Computed values

HISS run on ScAlGe (space group P4/nmm), (100) surface, 11.6 Å film (remark: doubtful: it includes the strain energy of another functional's geometry) finished: surface energy = 1.22 J/m2
HSEsol run on In2Sn5 (space group Immm) finished: calculated band gap = 0.00 eV
DFT-PBEsol run on CaBi2O6 (space group P42/mnm), neutral Bi vacancy, 36-atom cell (remark: doubtful: the cell isn't fully relaxed) finished: net spin moment of the cell = 5 μB, largest spin moment on one atom = 0.835 μB
DFT-r2SCAN run on BaSr2Fe2Si4O14 (space group C2) finished: formation energy = -2.90 eV/atom
DFT-r2SCAN run on NiCu (space group R-3m) finished: lattice constant a = 2.488 Å, lattice constant c = 24.51 Å, density = 9.272 g/cm³, mean distance to the nearest neighbour = 2.461 Å, shortest distance between two atoms = 2.435 Å
SevenNet-0+D3(BJ) (machine-learned potential) run on Ca2Bi2Se5 (space group P-3m1), Cd substituting for Bi, 1 in 8 finished: substitution energy = 0.17 eV
DFT-HSE06 run on MgAg2SiTe4 (space group I-42m), Na substituting for Ag, 1 in 8 finished: calculated widest gap near the Fermi level = 1.441 eV, calculated gap between filled and empty levels = 1.441 eV
r2SCAN+SOC run on Ag5InSn (space group P4/mmm), neutral missing Sn atom, 28-site supercell, all Δμ = 0 relative to the elemental phases (remark: doubtful: it includes the strain energy of another functional's geometry) finished: formation energy = 0.94 eV
DFT-r2SCAN run on La6In2Sb, (10-10) surface slab, ca. 8 Å thick, in the ordered crystal's own setting, outermost In sites occupied by Zn finished: density of states within about 0.2 eV of the Fermi level = 1.409 states/eV per atom
DFT-HSE06 run on EuMoO4 (europium(II) molybdate) (space group C2/c), substitutional S impurity at the O site, 1 out of 16 (remark: doubtful: the cell isn't fully relaxed) finished: calculated widest gap near the Fermi level = 1.199 eV, calculated gap between filled and empty levels = 1.199 eV, net spin moment of the cell = 28 μB, largest spin moment on one atom = 6.872 μB
BEEF-vdW run on MoPt (space group P4/mmm), (101) slab, 11.3 Å thin film finished: work function = 5.22 eV
DFT-PBEsol run on CaAu2AgAl2 (space group P-3m1), (11-20) slab, 8.9 Å thin film finished: work function = 4.20 eV